Simulation summary

Ni(CO)2* → Ni(CO)* + CO* on Al-terminated NiAl(100) / rev-vdW-DF2 / Ni-C distance in the transition state (breaking bond): 2.69 Å / magnitude of the transition state's imaginary frequency (rigid slab): 104 cm-1 / net Bader charge on the adsorbate in the transition state: -2.25 e / zero-point correction to the forward barrier: -0.04 eV